Simulation summary

formula, space group, system, method, remark, result
C4Mo3Nb5, "Cm, monoclinic", -, DFT-r2SCAN, -, density of states within about 0.4 eV of the Fermi level 0.417 states/eV per atom; highest zone-centre vibration of the computed cell 655.9 cm⁻¹; energy of mixing from CMo2 and CNb2 in the P-3m1 structure -23.49 meV/atom
Cr6PdPtN2, Fm-3m, -, DFT (LDA), -, density of states within about 0.4 eV of the Fermi level 1.263 states/eV per atom; shear modulus (Hill average) 166.6 GPa; Young's modulus (Hill average) 425.8 GPa; Poisson's ratio (Hill average) 0.278; longitudinal speed of sound in a polycrystal 7.381 km/s; transverse speed of sound in a polycrystal 4.091 km/s
AuNi5Sn6, "R-3, rhombohedral", "-2.25% biaxial strain in the (0001) plane, other dimensions held", DFT-HSE06, -, "density of states within about 0.4 eV of the Fermi level 0.347 states/eV per atom; energy relative to the unstrained cell 15.36 meV/atom; mean in-plane stress, positive in tension -6.536 GPa"
Ag2AlY3, "P4/mmm, tetragonal", -, optB86b-vdW+U, -, density of states within about 0.4 eV of the Fermi level 0.759 states/eV per atom
C2Si5Sn7, "R3m, rhombohedral", -, optB88-vdW, -, density of states within about 0.4 eV of the Fermi level 0.300 states/eV per atom
BaO8Pd4, "R-3m, rhombohedral", on the lattice of BaNi4O8, AM05+U, "doubtful: a missing or small moment may come from starting with too little spin, or none", density of states within about 0.4 eV of the Fermi level 0.661 states/eV per atom
Pb3Ge4, R-3m, on the lattice of Sn3Ge4, DFT-PBEsol, -, density of states within about 0.4 eV of the Fermi level 0.153 states/eV per atom
Ga3HfRh6Zr2, "Immm, orthorhombic", at 2.5 GPa, DFT-PBEsol, -, density of states within about 0.4 eV of the Fermi level 0.301 states/eV per atom
AsBi3Ga4, "I-42m, tetragonal", -, DFT-HSE06, -, density of states within about 0.4 eV of the Fermi level 0.039 states/eV per atom
AuBa4Mg2PtSn4, "Imm2, orthorhombic", -, DFT-r2SCAN, -, density of states within about 0.4 eV of the Fermi level 0.670 states/eV per atom
ZrCu2Ge2, Fmmm, -, r2SCAN+SOC, -, density of states within about 0.4 eV of the Fermi level 0.306 states/eV per atom
Pt2Rh2Ti3V, "Fmmm, orthorhombic", -, DFT-HSE06, not the ground state; doubtful, density of states within about 0.4 eV of the Fermi level 0.677 states/eV per atom; highest zone-centre vibration of the computed cell 325.6 cm⁻¹; energy of mixing from V2RhPt and Ti2RhPt in the P4/mmm structure 13.68 meV/atom
Cd2CuMgSe4, "I-42m, tetragonal", -, DFT-HSE06, -, density of states within about 0.4 eV of the Fermi level 0.435 states/eV per atom
TiV2Mn, Immm, -, r2SCAN-L, -, density of states within about 0.4 eV of the Fermi level 1.039 states/eV per atom
La2SbSe, C2/m, -, DFT-HSE06, -, density of states within about 0.4 eV of the Fermi level 0.369 states/eV per atom
Al4AsN2P, "I-42m, tetragonal", -, DFT-PBEsol, -, density of states within about 0.4 eV of the Fermi level 0.179 states/eV per atom; highest zone-centre vibration of the computed cell 543.5 cm⁻¹
AgCaNiSi2, "F222, orthorhombic", -, AM05, -, density of states within about 0.4 eV of the Fermi level 0.515 states/eV per atom
AlCaGaZn2, "F222, orthorhombic", -, DFT-r2SCAN, -, density of states within about 0.4 eV of the Fermi level 0.325 states/eV per atom; highest zone-centre vibration of the computed cell 270.3 cm⁻¹; energy of mixing from CaZn2Al2 and CaZn2Ga2 in the I4/mmm structure -2.294 meV/atom
Al4Nb5TiW2, "I4mm, tetragonal", -, r2SCAN+SOC, -, density of states within about 0.4 eV of the Fermi level 0.672 states/eV per atom
Ga2PN, P4/mmm, -, vdW-DF-cx, -, density of states within about 0.4 eV of the Fermi level 0.397 states/eV per atom
CuO4Zn3, "Pm-3m, cubic", -, vdW-DF-C09, -, density of states within about 0.4 eV of the Fermi level 0.183 states/eV per atom; highest zone-centre vibration of the computed cell 475.0 cm⁻¹
CuPt3Sr2, "R-3m, rhombohedral", -, DFT-PBEsol, -, density of states within about 0.4 eV of the Fermi level 0.461 states/eV per atom; highest zone-centre vibration of the computed cell 205.4 cm⁻¹
LaY3C8, Immm, -, vdW-DF2, -, density of states within about 0.4 eV of the Fermi level 0.297 states/eV per atom
PdPt2Sc2Zr, "C2/c, monoclinic", +2% biaxial strain in the (001) plane, AM05, -, density of states within about 0.4 eV of the Fermi level 0.542 states/eV per atom